At the DFT (r2SCAN) level, a bismuth atom occupying a selenium lattice site (BiSe) (site 3 of 5) in Cd$_{7}$ZnSe$_{5}$Te$_{3}$ (P3m1) (substituted fraction x = 1/15) shows a lattice constant a of 4.411 Å, a lattice constant c of 29.18 Å, a mean distance from the doped site to its 4 nearest neighbours of 2.832 Å and a change in volume per atom of 1.086 %.
According to DFT (r2SCAN), a zirconium atom occupying an yttrium lattice site (ZrY) in YRh$_{2}$PtB (P2/m) (substituted fraction x = 1/6) has a lattice constant a of 4.192 Å, a lattice constant b of 4.207 Å, a lattice constant c of 4.207 Å, a mean distance from the doped site to its 12 nearest neighbours of 2.898 Å and a change in volume per atom of -0.480 %.
At the DFT (r2SCAN) level, S substituting for P (next to 2 Ga and 2 In) in In3Ga5P2Sb6 (Pmm2) (1 in 4) shows a lattice constant a of 4.378 Å, a lattice constant b of 4.341 Å, a lattice constant c of 24.38 Å, a mean distance from the doped site to its 4 nearest neighbours of 2.608 Å and a change in volume per atom of 0.742 %.
According to DFT (r2SCAN), Ir substituting for Rh in CuRhSnSe4 (Imma) (1 in 4) has a lattice constant a of 7.573 Å, a lattice constant b of 7.581 Å, a lattice constant c of 10.63 Å, a mean distance from the doped site to its 6 nearest neighbours of 2.519 Å and a change in volume per atom of 0.154 %.
According to DFT (r2SCAN), Y$_{2}$ScTe$_{2}$ (P4/mbm) has a lattice constant a of 8.115 Å, a lattice constant c of 4.036 Å, a density of 5.972 g/cm³, a mean distance to the nearest neighbour of 3.040 Å and a shortest distance between two atoms of 3.028 Å.
According to DFT (r2SCAN), RbLiCd3O4 (Cm) has a lattice constant a of 11.99 Å, a lattice constant b of 3.687 Å and a lattice constant c of 8.639 Å.
At the DFT (r2SCAN) level, NbVO5 (Pnma) shows a lattice constant a of 11.90 Å, a lattice constant b of 5.557 Å and a lattice constant c of 6.981 Å.
According to DFT (r2SCAN), La$_{2}$Pt$_{3}$HgSn$_{4}$ (P$\bar{4}$m2) has a lattice constant a of 4.634 Å, a lattice constant c of 10.95 Å, a density of 10.87 g/cm³, a mean distance to the nearest neighbour of 2.829 Å and a mean distance from Hg to its 4 nearest neighbours of 2.781 Å.